DFT results

According to HSE06-D3(BJ)//r2SCAN+rVV10, the reaction O-H* + Si2H6 → O-SiH3* + SiH4 (first ligand exchange) on amorphous SiO$_2$ with 4.1 OH/nm² (in-plane supercell area 1.45 nm²) (remark: r2SCAN+rVV10 missed its lab check on barriers; one patch of a glass that a learned potential made) has an E$_a$ (relative to the adsorbed state) of 1.92 eV, a ΔE$_{TS}$ with reactants at infinite separation as reference of 1.25 eV, an activation energy of the reverse reaction starting from the adsorbed products of 2.68 eV and an E$_a$,overall incl. desorption (largest energy increase from any state to a later one) of 1.92 eV. At the r2SCAN+rVV10 level, the reaction H* + H* → H2(g) (recombinative desorption) at neighbouring atoms of two dimers in one row (Si-H and C-H) on hydrogen-passivated silicon (001) surface with 2×1 periodicity (in-plane supercell area 2.36 nm²) (remark: this method missed its lab check on barriers) shows an energy barrier of 3.15 eV and an activation energy of the reverse reaction starting from the adsorbed products of 0.46 eV.